DFT results

Al4HfZrC5 in R3m, N at the C position (N_C) (site 4 of 5), 20% N-doped by PBE → density of states within about 0.4 eV of the Fermi energy 0.083 states/eV per atom